Computed values

BaZn2O3 (Cmc2_1) / hybrid DFT (HSE06) / least vertical distance from the electrons' band to the next, near its edge, in HSE06, up to 5 eV 1.54 eV
Zr3SiO8 (I-42m) / hybrid DFT (HSE06) / least vertical distance from the electrons' band to the next, near its edge, in HSE06, up to 5 eV 0.00 eV
Sr2(O2)F2 (C2/m) / hybrid DFT (HSE06) / least vertical distance from the electrons' band to the next, near its edge, in HSE06, up to 5 eV 1.00 eV
Tl2HgSnSe4 (I-42m), carriers: electrons / hybrid DFT (HSE06) / least vertical distance from the electrons' band to the next, near its edge, in HSE06, up to 5 eV 1.31 eV